Calculated properties

1. otherwise H-covered InN(0001), reaction GaCl3(g) + NH2* → NH(GaCl2)* + HCl(g) (exchange with a surface group; the two bonds swap partners) at a surface In atom, H on three top atoms in four, a neighbouring In bears H, 1.30 nm² cell: r2SCAN+rVV10 (remark: other bonds change too; the surface rearranged as it relaxed) zero-point correction to the reaction energy (from the separated reactants to the separated products) -0.16 eV
2. hydroxylated β-Ga2O3(010), with 5.8 terminal OH and 5.8 bridging OH per nm², reaction O-H* + O-Ga(OH)2* → (O)2Ga(OH)* + H2O (condensation; following O-H* + GaMe3 → O-GaMe2* + CH4 and then O-GaMe2* + H2O → O-GaMe(OH)* + CH4 and then O-GaMe(OH)* + H2O → O-Ga(OH)2* + CH4; the grafted Ga is bonded to one O and one OH of the surface), 1.37 nm² cell: r2SCAN+rVV10 (remark: may be largely strain) zero-point correction to the reaction energy (to the separated products) -0.12 eV